## WCo2B4 (Immm)
GGA-PBEsol results
volume: 8.1 Å^3/atom